DFT results

When I substituting for S (site 3 of 3) in W2S3Se in P3m1 (1 in 12) is calculated with rVV10, the lattice constant a is 3.263 Å, the lattice constant c is 13.01 Å, the mean distance from the doped site to its 3 nearest neighbours is 2.866 Å and the change in volume per atom is 3.763 %. We ran GGA-PBE on Al13In2GeP12As4 in P1 and found that its lattice constant a is 7.957 Å, its lattice constant b is 7.986 Å and its lattice constant c is 11.89 Å. When Li4SrS2Br2 in P4/mmm is calculated with GGA-PBE, the lattice constant a is 4.458 Å and the lattice constant c is 10.82 Å. We ran r²SCAN on F substituting for O (F_O) (site 2 of 6) in CuZnO2 in P3m1 (1 in every 18 substituted) and found that its lattice constant a is 3.207 Å, its lattice constant c is 15.76 Å, its mean distance from the doped site to its 4 nearest neighbours is 2.201 Å and its change in volume per atom is 1.519 %. We ran GGA-PBEsol on Ge substituting for P (Ge_P) in Al4PAs3 in Pmm2 ((001)-oriented, in-plane biaxial strain of -2.4%, 1 of 4 sites doped) and found that its lattice constant a is 3.889 Å, its lattice constant b is 7.780 Å, its lattice constant c is 5.789 Å, its mean distance from the doped site to its 4 nearest neighbours is 2.421 Å and its change in volume per atom is 0.728 %. We ran GGA-PBE on In substituting for Cd in CdZnO2 in P3m1 (1 in 9) and found that its lattice constant a is 3.449 Å, its lattice constant c is 5.688 Å, its mean distance from the doped site to its 4 nearest neighbours is 2.095 Å and its change in volume per atom is 0.110 %. We ran GGA-PBEsol on Ti substituting for Mn in MnPd2 in Pnma (1 in 8) and found that its lattice constant a is 5.406 Å, its lattice constant b is 3.928 Å, its lattice constant c is 8.068 Å, its mean distance from the doped site to its 12 nearest neighbours is 2.724 Å and its change in volume per atom is 0.461 %. When In substituting for Sn (In_Sn) (site 1 of 2) in Sn2Si3C2Ge3 in P1 (1 in every 6 substituted) is calculated with r²SCAN, the lattice constant a is 3.666 Å, the lattice constant b is 5.416 Å, the lattice constant c is 9.936 Å, the mean distance from the doped site to its 2 nearest neighbours is 2.268 Å and the change in volume per atom is -0.331 %. When Sn substituting for As (Sn_As) (site 1 of 2) in B3As2Sb in P3m1 (1 in every 8 substituted) is calculated with r²SCAN, the lattice constant a is 3.521 Å, the lattice constant c is 8.684 Å, the mean distance from the doped site to its 4 nearest neighbours is 2.243 Å and the change in volume per atom is 2.264 %. We ran rev-vdW-DF2 on NbSSe in P-3m1 and found that its lattice constant a is 3.388 Å and its lattice constant c is 12.24 Å. When P substituting for C (P_C) (next to 3 Ta and 3 Ti) in Ta2TiC3 in P-3m1 (1 in every 12 substituted) is calculated with GGA-PBEsol, the lattice constant a is 3.152 Å, the lattice constant c is 7.676 Å, the mean distance from the doped site to its 6 nearest neighbours is 2.360 Å and the change in volume per atom is 3.704 %. When Sn substituting for In (site 2 of 4) in In4Ga3AlN8 in P3m1 (1 in 12) is calculated with r²SCAN, the lattice constant a is 3.352 Å, the lattice constant c is 22.04 Å, the mean distance from the doped site to its 4 nearest neighbours is 2.074 Å and the change in volume per atom is 0.300 %.